Calculated properties

monoclinic ordered W₀.₅Mo₀.₅SSe in Pm; DFT (LDA) (remark: doubtful: it includes the strain energy of another functional's geometry); E_form -0.85 eV/atom
YCI, neutral vacant Y site (VY) in a sheet, 24-atom cell, from the pure elements; PET-OMat-S (machine-learned potential); ΔEf 4.05 eV
Ag in Fm-3m, (001) surface, 10.1 Å film; DFT (LDA) (remark: doubtful: it includes the strain energy of another functional's geometry); surface energy γ 1.29 J/m^2; vs experimental value: Ag (Fm-3m): mean surface energy 1.14 J/m²
In2CTe in R3m, Cl substituting for Te, 1 in 7; PBE+D4 (remark: doubtful); average DOS within approximately ±0.4 eV of the Fermi level 0.149 states/eV per atom